Simulation summary

- CaPd2GaGe (P4/nmm): r²SCAN volume 18.7 Å³/atom
- CsLa2CuSe4 (Cmcm), Sb substituting for Se (next to 1 Cu), 1 in 16: HSE calculated gap between filled and empty levels 0.712 eV, net spin moment of the cell 1 μB, largest spin moment on one atom 0.271 μB